Simulation summary

Compound & Symmetry & System & Theory & Remark & Result \\
\hline
loss of one H atom from adsorbed CH3C(CH2)CH3 to the Al/Ni-terminated NiAl(110) surface, leaving CH3C(CH2)CH2* and H* & - & - & r2SCAN+rVV10//rev-vdW-DF2 & not checked against measurements & reaction energy (each species adsorbed separately) 0.18 eV \\
single Sn_Ru defect on a site 2.3 Å under the stepped (10-15) surface of Ru & - & - & rev-vdW-DF2 & - & height of Sn above the clean surface's top atoms -2.30 Å; displacement of Sn from the lattice site 0.04 Å; distance from Sn to the nearest Ru 2.66 Å; Bader charge of Sn 0.68 e; largest displacement of a host atom 0.17 Å \\
alpha-quartz SiO2 & P3221 & vacancy of O next to a vacancy of O, in its lowest form at each charge & DD-r2SCAN & not checked against measurements & relaxation volume (charge -1, Fermi level at the valence band top) -11.1 Å³; relaxation volume (charge -1, Fermi level at the conduction band bottom) -31.8 Å³ \\
InGaZnO4 & P2/m & P on O's site, Ga and Zn ordered in rows, charge -1, Cs symmetry, atom: the defect's P, with 1 Zn and 3 In as neighbours & HSE06 at r2SCAN's lattice & the structure may be metastable in r2SCAN & single-atom (Einstein) wavenumber (stiffest axis, with all other atoms held) 490 cm-1 \\
B/P co-doped amorphous silica (3 B and 2 P per 14 Si, Si28B6P4O75 supercell) & - & reaction P-O + NH3 → P-NH2 + H-O of one molecule with one P-O bond, one typical scissile bond of 1.57 Å, first coordination shell of the attacked P: 4 O, of the leaving O: 1 P and 1 Si subtending 138° & rev-vdW-DF2 on r2SCAN+rVV10 geometries & barely checked against measurements; the glass is a bond-switching model; probably about 0.2 eV too low, to judge by coupled cluster on molecules; the highest of 2 saddles; the H passes by way of another atom; a higher saddle may lie on the way & transition-state energy (relative to the free gas and the empty glass) 1.28 eV \\
unpassivated silicon (100) in the p(2×2) tilted-dimer structure & - & S atom (in F3S; bonded to 3 F, and to Si of the surface) of reacted SF6 (split into F3S (on Si) and 3 × F (on Si)), θ = 0.85 nm⁻² & r2SCAN+rVV10 & other products may be lower & shortest bond length S-F 1.61 Å; longest bond length S-F 1.75 Å; bond length S-Si (to the surface) 2.26 Å; height above the adsorbate-free surface's top heavy atom 1.5 Å \\
pristine NiSi(010) in the Pnma setting with b as the smallest lattice parameter & - & Si atom (in Cl3Si; bonded to 3 Cl, and to Si of the surface) of reacted SiCl4 (split into Cl3Si (on Ni and Si) and Cl (on Si)), θ = 0.89 nm⁻² & r2SCAN ΔSCF on r2SCAN+rVV10 geometries & not checked against measurements; the thin slab distorts; the surface is metastable, as it has a lower form; other products may be lower & core-level Si 2p3/2 binding-energy shift (relative to Si bonded to 4 Cl in gaseous SiCl4, after adding the adsorbate-free surface's work function) -3.50 eV; initial-state part of the Si 2p3/2 shift (relative to Si bonded to 4 Cl in gaseous SiCl4, after adding the adsorbate-free surface's work function) -0.91 eV; final-state (screening) part of the Si 2p3/2 shift (relative to Si bonded to 4 Cl in gaseous SiCl4, after adding the adsorbate-free surface's work function) -2.59 eV \\
amorphous Si3N4 with 4.3 NH2 and 4.3 NH per nm² & - & SiH3(NSi2H6) adsorbed, 1.16 nm² cell & transition-state theory on rev-vdW-DF2//r2SCAN+rVV10 & not checked against measurements; one patch of a glass that a learned potential made; the slab has a lower form & Arrhenius activation energy of molecular desorption (250 °C) 0.52 eV; log10 of the rate constant of molecular desorption in s⁻¹ (150 °C) 11.2; log10 of the rate constant of molecular desorption in s⁻¹ (250 °C) 12.4 \\